Calculated properties

| formula | symmetry | system | theory | remark | result |
|---|---|---|---|---|---|
| cubic boron monophosphide | - | sulfur atom occupying a phosphorus lattice site (S_{P}), chemical potentials referenced to the elemental phases | r2SCAN with HSE06 band edges | not checked against measurements | midgap formation energy 1.22 eV; equilibrium charge state for a mid-gap Fermi level 1 e |
| adsorbed TiBr₂ on the Si termination of C49-TiSi₂(021) (indexed with a < c < b) | - | - | r2SCAN+rVV10//rev-vdW-DF2 | the same calculation in rev-vdW-DF2 missed its lab check | formation energy w.r.t. Ti(s) + HBr(g) + H₂(g) -4.27 eV |
| bare Ru(0001) | - | butanethiol adsorbed, 1.01 nm² cell | r2SCAN+rVV10 | - | shortest S–Ru distance between the molecule and the surface (S in the molecule, Ru in the surface) 2.30 Å; total Bader charge of the adsorbed molecule -0.01 e |
| RhCl(PF₃)₂(a) → Rh(PF₃)₂(a) + Cl(a) on the Rh(211) facet | - | - | rev-vdW-DF2 | this method missed its lab check; a bond is so stretched that an adsorbate may be little more than its pieces; it probably has a faster way to split | forward activation barrier from the adsorbed reactant 0.08 eV |
| polar orthorhombic (Pca21) HfO2 | - | (111) film at -2% biaxial strain, uniform polarization reversal with oxygen crossing the cation planes, through Pbcm | r2SCAN+rVV10 | not checked against measurements | switching barrier Eb 151.6 meV per formula unit; Psp (half the switching charge along c) 66.3 μC/cm2; out-of-plane spontaneous polarisation 39.6 μC/cm2 |
| bare Ir(111) slab | - | Cl atom (bonded to 3 Ir of the surface) of reacted SnCl4 (split into Cl3Sn (on Ir) and Cl (on Ir)), adsorbed at an areal density of 0.98/nm² | PBEsol ΔSCF on r2SCAN+rVV10 geometries | its lab check passed, but had no case like this; other products may be lower | binding energy of the Cl 2p3/2 photoemission line (zero at the Fermi level, calibrated using one measured line) 198.86 eV |
| hafnium disilicide (HfSi₂) | Cmcm | chlorine atom occupying a silicon lattice site (Cl_{Si}), 4c Si position, closest atom Si at 2.39 Å | LAK + defect scattering theory | not checked against measurements | isotropic average of the dilute-limit defect resistivity per at.% 35.0 μΩ cm per at.% |
| SiH2(NEt2)2 adsorbed on bare cubic TaN(100), distorted | - | coverage 0.65 per nm², intact | r2SCAN+rVV10 | the thin slab distorts; the surface is metastable, as it has a lower form | closest bonding distance of adsorbate N to surface Ta 2.48 Å; closest bonding distance of adsorbate H to surface Ta 2.03 Å; closest bonding distance of adsorbate Si to surface N 1.74 Å; largest adsorption-induced change in Si-N bond length 0.135 Å; largest adsorption-induced change in Si-H bond length 0.126 Å; largest adsorption-induced change in C-N bond length 0.043 Å |
| 4H-SiC(0001), with one H on each top Si atom, after replacing 1.0 H per nm² by F | - | removal of one surface atom as SiF(g), periodic surface cell, 0.98 nm² in area | rev-vdW-DF2//r2SCAN+rVV10 | not checked against measurements; an upper bound; on the hexagonally stacked one of this polytype's two terraces | lowest removal energy found among the sites, with any ligands supplied by the surface 9.36 eV |
| Tb-doped monoclinic ZrO₂ (P21/c) with Tb on 6.25% of cation sites and charge-compensating vacancies on 1.56% of O sites | - | zero stress, one Zr₃₀Tb₂O₆₃ special quasirandom structure (SQS) | PBEsol | - | orientationally averaged static dielectric constant, clamped cell 20.3; lowest principal clamped static permittivity ε^S 17.1; intermediate principal component of the static permittivity tensor (clamped) 20.9; highest principal static relative permittivity at constant strain 22.8 |
| NH₂/NH-terminated amorphous Si₃N₄ (4.3 NH₂/nm², 4.3 NH/nm²) | - | hexamethyldisilazane adsorbed, 10 Pa gas pressure, 1.16 nm² cell | transition-state theory on HSE06-D3(BJ)//r2SCAN+rVV10 | not checked against measurements; one patch of a glass that a learned potential made; the slab has a lower form | log10 of the equilibrium fractional coverage by the intact molecule at 250 °C, ignoring reactions -5.6 |
| Al2O3 on GaN(0001) | - | O atom (bonded to 2 Al at 1.71 to 1.73 Å with an angle of 140°; 1.5 Å into the amorphous Al2O3 from the interface at the N face (000-1) of GaN) in a stack | HSE06 | one small model of the interface; the glass has partly ordered | q_IAO(O) in the ground state -0.95 e |